Task: estimate the PET-OMat-S (machine-learned potential) result for C4SiW3 (#215).
Answer: heat of formation 0.47 eV per atom

Task: estimate the TPSS result for AlC4SiZr6 (#187) (remark: doubtful: it includes the strain energy of another functional's geometry).
Answer: heat of formation -0.92 eV per atom

Task: estimate the PET-MAD-S 1.6 (machine-learned potential) result for lithium silver aluminum nitride (Li2AgAlN2) (#31).
Answer: heat of formation -0.52 eV per atom

Task: estimate the PET-OMat-S (machine-learned potential) result for titanium molybdenum tin sulfide (TiMo2SnS8) (#12).
Answer: heat of formation -0.66 eV per atom

Q: What does GGA-PBEsol give for the Pd-Co-Sn compound Pd2Co7Sn3 (#156)?
A: The heat of formation is 0.00 eV per atom.

Task: estimate the GGA-PBEsol result for ordered Ba0.5Sr0.5ZrO3 (#38).
Answer: heat of formation -3.39 eV per atom

Task: estimate the PET-MAD-S 1.6 (machine-learned potential) result for GaGe2InTe5 (#156) (remark: doubtful: it includes the strain energy of another functional's geometry).
Answer: heat of formation -0.18 eV per atom

Q: What does GGA-PBEsol give for the Nb-W-Co compound NbWCo6 (#187)?
A: The heat of formation is -0.19 eV per atom.

Q: What does r²SCAN+rVV10 give for the Nb-Ru-Al compound Nb3Ru2Al7 (#69) (remark: doubtful: it includes the strain energy of another functional's geometry)?
A: The heat of formation is -0.29 eV per atom.

Task: estimate the r²SCAN result for the Co-Ni compound CoNi (#221) (remark: doubtful: it includes the strain energy of another functional's geometry).
Answer: heat of formation 0.13 eV per atom

Task: estimate the GGA-PBE result for La2NiSiTe6 (P4/mmm) (remark: doubtful: it includes the strain energy of another functional's geometry).
Answer: heat of formation -0.51 eV per atom

Q: What does GGA-PBEsol give for the Hf-V-W compound HfV2W3 (#65)?
A: The heat of formation is 0.04 eV per atom.